Formula	Symmetry	System	Functional	Remark	Bulk resistivity at room temperature [μΩ cm]
tetragonal AlInZr2	I4/mmm	constrained to the Zr2ZnIn lattice	DFT (PBEsol)	-	19.5
MgCoB	P4/nmm	-	DFT (r2SCAN)	-	14.3
hexagonal CuMg5	P-62m	-	DFT (PBEsol)	-	6.3
Hf6N2O	P-31m	on the lattice of Ti6N2O	DFT (r2SCAN)	-	39.5
cubic AgAuMg2	Fm-3m	initial structure: I4/mmm	DFT (r2SCAN)	-	4.6
tetragonal CaLaSe2	P4/mmm	-	DFT (PBEsol)	-	16.1
trigonal CaGa2MgPd2	P-3m1	-	DFT (PBEsol)	-	15.8
orthorhombic SnTaTi2	Ama2	-	DFT (r2SCAN)	doubtful	165.9
trigonal Ag3Te2	P-3m1	-	DFT (PBEsol)	-	29.6
tetragonal NbTa4	I4/mmm	constrained to the NbW4 lattice	DFT (r2SCAN)	-	12.6
monoclinic As2AuIn	P2/m	-	DFT (PBEsol)	-	23.4
tetragonal Mg3Y	I4/mmm	-	DFT (r2SCAN)	-	24.3